{"formula": "substitutional Co at the Al site of the Σ5 (310)[001] symmetric tilt grain boundary in CsCl-type IrAl", "case": "solute coverage of one atom per 0.85 nm²", "xc": "RPBE", "remark": "not checked against measurements", "segregation energy at the most stable site, relative to a substitutional site in bulk IrAl (negative = favorable segregation) [eV]": -0.12}